First-principles data

We ran HSE06@PBE on a two-dimensional crystal of GeS and found that its calculated energy band gap is 2.0 eV.